First-principles data

r2SCAN+rVV10 gives CaBaAsCl (R3m) a ΔE(VB1–VB2) of 0.00 eV.